First-principles data

Calculations on the gas-phase reaction Sc(iPr)Cl2 → ScCl2 + iPr with ωB97M(2)//PBE0-D3(BJ) (remark: not checked against measurements) yield a reaction enthalpy for bond cleavage at 298 K of 262.2 kJ/mol.
With PBE0-D3(BJ), we obtain for the gas-phase reaction Ru(C2H4)(CO)4 → Ru(CO)4 + C2H4 (remark: this method missed its lab check) a reaction enthalpy for bond cleavage at 298 K of 127.2 kJ/mol and an entropy of reaction at 298 K and 1 bar of 171 J/(mol K).
With CCSD(T)//PBE0-D3(BJ), we obtain for the gas-phase reaction GeCl3(OSiMe3) → GeCl3 + OSiMe3 (remark: not checked against measurements) a reaction enthalpy for bond cleavage at 298 K of 446.8 kJ/mol.
With r2SCAN-D4//PBE0-D3(BJ), we obtain for the gas-phase reaction PbMe → Pb + Me (remark: spin-orbit coupling is treated only roughly) a reaction enthalpy for bond cleavage at 298 K of 129.8 kJ/mol.